DFT results

LaYSbBi (space group R3m), Zr substituting for La, 25% Zr; PBEsol; electronic DOS in a window of about ±0.4 eV centered on the Fermi energy 0.305 states/eV per atom
Ca₂Au₃Bi (space group P6/mmm, No. 191), substitutional Mg impurity at the Ca site (next to 8 Au, 4 Bi and 2 Ca), dopant: Mg, 8.33%; PBEsol (remark: doubtful); electronic DOS in a window of about ±0.4 eV centered on the Fermi energy 0.341 states/eV per atom
β-MoB (space group Cmcm), Au substituting for Mo, 7.14% Au; PBEsol; electronic DOS in a window of about ±0.4 eV centered on the Fermi energy 0.429 states/eV per atom
NbTi₃Si₃Ge (space group Pm, No. 6); PBEsol; electronic DOS in a window of about ±0.4 eV centered on the Fermi energy 0.596 states/eV per atom
ordered Ta₀.₇₅Nb₀.₂₅Mo (space group P4/mmm, No. 123), substitutional Zr impurity at the Ta site (site 3 of 3), 1 out of 12; GAM; electronic DOS in a window of about ±0.4 eV centered on the Fermi energy 0.909 states/eV per atom
HfPdZn₄ (space group P4/mmm, No. 123), neutral Zn vacancy (13-fold site), 24 atoms per supercell; r2SCAN+SOC; electronic DOS in a window of about ±0.4 eV centered on the Fermi energy 0.479 states/eV per atom
Cr3Si-type Ti₃Pt, substitutional Zn impurity at the Pt site, 1 out of 8; r2SCAN+D3(BJ)+SOC; electronic DOS in a window of about ±0.4 eV centered on the Fermi energy 1.114 states/eV per atom
Zr₉Mo₃PdRh₅ (space group P312, No. 149), far configuration; HSE06; electronic DOS in a window of about ±0.4 eV centered on the Fermi energy 0.439 states/eV per atom